First-principles data

DFT-r2SCAN gives LuInS2 (P63/mmc) a me* of 0.37 mₑ.
LAK predicts that Ba7SrO8 (P-6m2, hexagonal) has a me* of 0.60 mₑ.
mBEEF gives InBiV2O8 (I-4m2) (remark: doubtful) a me* of 3.73 mₑ.
rev-vdW-DF2 predicts that CsRbAu2Cl2F4 (Cm, monoclinic) (remark: doubtful) has a me* of 4.85 mₑ.